Ba1 Cd1 O2 (Pnma) | the study of doping limits (r2SCAN, against HSE06's band edges) | p-type pinning energy relative to the VBM 0.40 eV | n-type doping limit (E_CBM − E_F) -0.59 eV
zinc aluminate spinel (Fd-3m) | the study of doping limits (r2SCAN, against HSE06's band edges) | p-type pinning energy relative to the VBM 1.80 eV | n-type doping limit (E_CBM − E_F) 0.60 eV
NaIrS2 (R-3m) | the study of doping limits (r2SCAN+rVV10, against HSE06's band edges) | p-type pinning energy relative to the VBM -1.98 eV | n-type doping limit (E_CBM − E_F) 0.74 eV
K3TlI4 (Pm-3m) | the study of doping limits (r2SCAN+rVV10, against HSE06's band edges) | p-type pinning energy relative to the VBM -1.13 eV | n-type doping limit (E_CBM − E_F) 1.22 eV
Be1 Cs1 Sc1 Te3 (Cmcm) | the study of doping limits (r2SCAN, against HSE06's band edges) | p-type pinning energy relative to the VBM -0.53 eV | n-type doping limit (E_CBM − E_F) 0.46 eV
Ca1 P2 Zn2 (P-3m1) | the study of doping limits (r2SCAN+rVV10, against HSE06's band edges) | p-type pinning energy relative to the VBM -0.83 eV | n-type doping limit (E_CBM − E_F) 0.10 eV
BaYInTe4 (Pnma) | the study of doping limits (r2SCAN+rVV10, against HSE06's band edges) | p-type pinning energy relative to the VBM 0.12 eV | n-type doping limit (E_CBM − E_F) -0.22 eV
Cs2 Ge2 O3 (Pnma) | the study of doping limits (r2SCAN, against HSE06's band edges) | p-type pinning energy relative to the VBM 0.17 eV
spinel magnesium indate (Fd-3m) | the study of doping limits (r2SCAN, against HSE06's band edges) | p-type pinning energy relative to the VBM 2.03 eV | n-type doping limit (E_CBM − E_F) -0.30 eV
strontium zincate (SrZnO2) (Pnma) | the study of doping limits (r2SCAN, against HSE06's band edges) | p-type pinning energy relative to the VBM 0.32 eV | n-type doping limit (E_CBM − E_F) 0.14 eV
defect chalcopyrite cadmium indium selenide (I-4) | the study of doping limits (r2SCAN+rVV10, against HSE06's band edges) | p-type pinning energy relative to the VBM 0.82 eV | n-type doping limit (E_CBM − E_F) -0.27 eV
Ba1 Cu4 O4 Sr1 (I-4m2) | the study of doping limits (r2SCAN, against HSE06's band edges) | p-type pinning energy relative to the VBM -0.06 eV | n-type doping limit (E_CBM − E_F) 1.95 eV
Ba2 H2 Te1 (I4/mmm) | the study of doping limits (r2SCAN, against HSE06's band edges) | p-type pinning energy relative to the VBM 1.65 eV | n-type doping limit (E_CBM − E_F) -1.04 eV | max(n-type doping limit below CBM, p-type doping limit above VBM) 1.65 eV
BaCaSn (Pnma) | the study of doping limits (r2SCAN, against HSE06's band edges) | p-type pinning energy relative to the VBM -0.73 eV | n-type doping limit (E_CBM − E_F) -0.84 eV